Simulation summary

Crystal; System; Method; Remark; Result
clean TiN(100); reaction SiMe2(nOct)(NMe2) → SiMe2(nOct)* + NMe2* (SiMe2(nOct)(NMe2) = (dimethylamino)dimethyl(octyl)silane), lateral cell area: 1.78 nm²; rev-vdW-DF2//r2SCAN+rVV10; "r2SCAN+rVV10 missed its lab check on barriers; crowded by its periodic images"; activation barrier (from the adsorbed state) 1.51 eV
Ru(0001), with a full layer of H in fcc hollows; "reaction Hf(NMe2)4 → C8H23HfN4* + H* (by C-H scission; Hf(NMe2)4 = tetrakis(dimethylamido)hafnium), 1.01 nm² cell"; optB88-vdW//r2SCAN+rVV10; "r2SCAN+rVV10 missed its lab check on barriers; from a constrained structure, not a true saddle"; "activation barrier (from the adsorbed state) 1.19 eV; transition-state energy (relative to the separated reactants) 0.00 eV"
bare Co(0001); (2,4-dimethylpentadienyl)(ethylcyclopentadienyl)ruthenium adsorbed, 0.84 nm² cell; transition-state theory on rev-vdW-DF2//r2SCAN+rVV10; "this method missed its lab check on desorption; a lower, reacted state exists"; "Arrhenius activation energy of molecular desorption (250 °C) 0.95 eV; log10 of the rate constant of molecular desorption in s⁻¹ (150 °C) 6.3; log10 of the rate constant of molecular desorption in s⁻¹ (250 °C) 8.4; log10 of the rate constant of molecular desorption in s⁻¹ (350 °C) 9.9; log10 of the rate constant of molecular desorption in s⁻¹ (450 °C) 10.9"
amorphous SiO₂ surface with an OH density of 4.1 nm⁻²; "tricarbonyl(trimethylenemethane)ruthenium adsorbed on a full inhibitor layer of (dimethylamino)dimethyl(octyl)silane (bound by SiMe2(nOct)(NMe2) + H* → SiC10H23* + C2H7N; 2.8 per nm²), less one molecule per cell,, 1.45 nm² surface unit cell, gas-phase pressure of 10 Pa"; transition-state theory on ωB97M-V//r2SCAN+rVV10; "not checked against measurements; one patch of a glass that a learned potential made; the reference layer relaxed to a lower form; the slab has a lower form; with estimated vibrations"; log10 of the equilibrium fractional coverage by the intact molecule, ignoring reactions (250 °C) -6.9
Cu(111) (clean surface); "reaction [C4H9S]* + CoCp(CO)2 → [C4H9S]Co(C5H5)(CO)* + CO (CoCp(CO)2 = dicarbonyl(cyclopentadienyl)cobalt) at a full inhibitor layer of butanethiol (bound by BuSH → C4H9S* + ½ H2; 6.1 per nm²), less one molecule per cell,, 1.48 nm² surface unit cell, gas-phase pressure of 10 Pa"; transition-state theory on optB88-vdW//r2SCAN+rVV10; "not checked against measurements; the top may be a constrained point on the way into the layer; with estimated vibrations"; "log10 of the net rate per site in s⁻¹, ignoring competing reactions (150 °C) -19.7; log10 of the net rate per site in s⁻¹, ignoring competing reactions (250 °C) -16.0; log10 of the net rate per site in s⁻¹, ignoring competing reactions (350 °C) -13.5"
aminated monoclinic HfO₂(001) with 3.8 × 10¹⁴ cm⁻² bridging NH₂ and 3.8 × 10¹⁴ cm⁻² bridging OH; reaction MoO2Cl2 → MoO2Cl* + Cl*, lateral cell area: 1.06 nm²; rev-vdW-DF2//r2SCAN+rVV10; "r2SCAN+rVV10 missed its lab check on barriers; a lower path may exist; the slab has a lower form"; "activation barrier (from the adsorbed state) 0.74 eV; transition-state energy (relative to the separated reactants) -0.78 eV"
W(110) (clean surface); "reaction [C4H9S]* + WF6 → F* + [C4H9S]WF5* at a full inhibitor layer of butanethiol (bound by BuSH → C4H9S* + ½ H2; 6.1 per nm²), lateral cell area: 1.48 nm²"; optB88-vdW//r2SCAN+rVV10; not checked against measurements; "reaction energy (from the separated reactants to the adsorbed products) 0.04 eV; reaction energy (from the separated reactants to the separated products) 2.13 eV"
β-Si₃N₄(0001) with Cl and NH coverages of 6.0 and 6.0 nm⁻²; reaction Cl* + RuO4 → RuO4Cl* (bound by one of its O in the place of that Cl), lateral cell area: 1.50 nm²; optB88-vdW//r2SCAN+rVV10; not checked against measurements; reaction energy (from the separated reactants to the adsorbed products) 0.05 eV
Mo(110), with half a layer of O in threefold hollows (2×1); "reaction [C6H6N]* + HfCl4 → Cl* + [C6H6N]HfCl3* at a full inhibitor layer of aniline (bound by aniline → C6H6N* + ½ H2; 3.9 per nm²), 1.82 nm² cell"; r2SCAN+rVV10; not checked against measurements; "reaction energy (from the separated reactants to the adsorbed products) -1.02 eV; reaction energy (from the separated reactants to the separated products) 1.52 eV"